Calculated properties

At the r²SCAN+D3(BJ)-ATM level, a neutral selenium-site vacancy (site 2 of 2) in monoclinic Y<sub>2</sub>Se<sub>3</sub> (C2/m) (Se-rich environment, 30 atoms per supercell) (remark: doubtful: it includes the strain energy of another functional's geometry) shows a formation enthalpy of 4.84 eV. According to PBEsol, a neutral tellurium-site vacancy (next to 2 Ga and 1 In) in triclinic GaInTe<sub>3</sub> (P1) (30-atom supercell, referenced to the pure elements) has a formation enthalpy of 1.78 eV. According to PBEsol, a neutral tin-site vacancy (site 3 of 3) in monoclinic Sn<sub>4</sub>S<sub>3</sub>SeTe<sub>4</sub> (Cm) (48-atom supercell, referenced to the pure elements) has a formation enthalpy of 1.35 eV. According to r2SCAN, a neutral Zr-on-Ir antisite (4-fold site) in Zr2Ir3PtSi4 (P-4m2) (40-atom cell, from the pure elements) has a formation enthalpy of 1.50 eV. According to r2SCAN, a neutral arsenic-site vacancy in monoclinic CaAsN (P2<sub>1</sub>/m) (48-atom supercell, referenced to the pure elements) has a formation enthalpy of 3.09 eV. At the HSE06 level, a neutral Al vacancy in RuPtZnAl (F-43m) (32-atom cell, from the pure elements) (remark: doubtful: it includes the strain energy of another functional's geometry) shows a formation enthalpy of 4.89 eV. According to MACE-MPA-0 (machine-learned potential), a neutral Ca vacancy in CaSiF6 (Fm-3m) (32-atom cell, from the pure elements) has a formation enthalpy of 12.66 eV. At the PET-OMat-S (machine-learned potential) level, a neutral nickel-site vacancy (site 2 of 2) in G-phase Al<sub>16</sub>Ni<sub>7</sub>Ti<sub>6</sub> (29-atom supercell, referenced to the pure elements) shows a formation enthalpy of 2.51 eV. According to SevenNet-0 (machine-learned potential), a neutral oxygen interstitial in monoclinic SnGeSe<sub>2</sub> (P2<sub>1</sub>/c) (32-atom supercell, referenced to the pure elements) (remark: doubtful: it includes the strain energy of another functional's geometry) has a formation enthalpy of -0.99 eV. According to PET-MAD-S 1.6 (machine-learned potential), a neutral Si interstitial in CaIrPtSi2 (P4/nmm) (30-atom cell, from the pure elements) has a formation enthalpy of 2.61 eV. According to rVV10, a neutral S vacancy (site 6 of 6) in HfZrPtS6 (P3m1) (36-atom cell, from the pure elements) has a formation enthalpy of 3.87 eV. At the LDA level, a neutral zinc-site vacancy in hexagonal AlZn<sub>3</sub>Sc<sub>2</sub> (P6<sub>3</sub>/mmc) (36-atom supercell, referenced to the pure elements) (remark: doubtful: it includes the strain energy of another functional's geometry) shows a formation enthalpy of 1.84 eV.